DFT results

1. hexagonal W2Fe3Si (P63/mmc, No. 194): GGA-PBEsol volume 12 Å³ per atom
2. Heusler FeCo2Ge, Ni replacing Fe, 25% Ni-doped: HSE density of states within about 0.4 eV of the Fermi level 0.128 states/eV per atom, spin polarisation near the Fermi level 88.12 %, net spin moment of the cell 22 μB, largest spin moment on one atom 3.311 μB
3. tetragonal AgCu2BiF8 (I422, No. 97): r²SCAN largest spin moment on one atom 0.763 μB
4. rhombohedral CrCl3 (R-3), sheet, 1 layer: r2SCAN+rVV10 electron affinity 4.9 eV
5. rhombohedral Rh3Cu (R-3m, No. 166), (11-20) facet, 5.3 Å slab: r2SCAN+SOC (remark: doubtful: it includes the strain energy of another functional's geometry) surface energy 2.5 J/m²
6. MnFeAl12 (Amm2), neutral H interstitial, 28-atom cell, from the pure elements: GGA-PBEsol formation energy 0.2 eV
7. Ruddlesden–Popper Sr4Cr3O10, N replacing O (site 2 of 4), 10% N-doped: r²SCAN (remark: not the ground state; doubtful) density of states within about 0.4 eV of the Fermi level 0.313 states/eV per atom, spin polarisation near the Fermi level 99.88 %, net spin moment of the cell 5 μB
8. Zr4C2SbAs (P-6m2), neutral O interstitial, 32-atom cell, from the pure elements: SevenNet-0 (machine-learned potential) formation energy -1.8 eV
9. triclinic Y3In3Se2S4 (P1, No. 1): PET-OMat-S (machine-learned potential) formation energy -1.4 eV per atom
10. Ti4Rh3 (R-3): TM density of states within about 0.4 eV of the Fermi level 1.067 states/eV per atom
11. tetragonal Na2CdSiSe4 (I-42m, No. 121): HSE calculated band gap 2.8 eV
12. rhombohedral CsClF6 (R-3, No. 148), (11-20) facet, 7.9 Å slab: DFT-LDA ionization energy 8.4 eV
13. tetragonal Mg3Pt12Ge (P4/mmm, No. 123): GGA-PBEsol density of states within about 0.4 eV of the Fermi level 0.681 states/eV per atom
14. trigonal Ga5AlP5As (P3m1, No. 156), neutral vacancy on the Ga sublattice (site 1 of 5), vs. pure elements, 48 atoms/cell: MACE-MPA-0 (machine-learned potential) formation energy 3.1 eV
15. orthorhombic V11Ir (Immm, No. 71), (001) facet, 6.2 Å slab: GGA-PBEsol work function 4.9 eV
16. orthorhombic Ba6Mg2In (Fmmm, No. 69), (100) facet, 12.1 Å slab: r²SCAN surface energy 0.4 J/m²
17. trigonal Y2C (diyttrium carbide) (P-3m1, No. 164), (11-20) facet, 8.9 Å slab: r2SCAN+SOC density of states within about 0.2 eV of the Fermi level 0.727 states/eV per atom
18. tetragonal RuIr3 (P4/mmm, No. 123), (110) facet, 3.8 Å slab: HSE density of states within about 0.2 eV of the Fermi level 1.280 states/eV per atom
19. monoclinic LaN2 (C2/c, No. 15): GGA-PBEsol bulk modulus 110 GPa
20. hexagonal SnBr2 (tin(II) bromide) (P63/m, No. 176): GGA-PBEsol volume 31 Å³ per atom
21. rhombohedral Zr4NbNi5Sn5 (R3m, No. 160), Al replacing Sn (site 5 of 5), site fraction 1/15: r²SCAN substitution energy 0.1 eV
22. La2Pd4As3Te (P-4m2): HSE bulk modulus 107 GPa
23. rhombohedral Zr3O2 (R-3c, No. 167): DFT-LDA density of states within about 0.2 eV of the Fermi level 0.247 states/eV per atom
24. rhombohedral AlB4P3As2 (R3m, No. 160), neutral Al antisite on the B site (site 4 of 4), vs. pure elements, 70 atoms/cell: HSE (remark: doubtful: it includes the strain energy of another functional's geometry) formation energy -0.4 eV